DFT results

La6PtS5 [C2/m] by r2SCAN+rVV10 (remark: metallic, and in good metals electrons carry most of the heat) => B/G 2.15, v_l 4.56 km s⁻¹, shear sound velocity 2.44 km s⁻¹, average acoustic velocity 2.73 km s⁻¹, Debye temp. 275 K, minimum lattice thermal conductivity κ_min 0.60 W m-1 K-1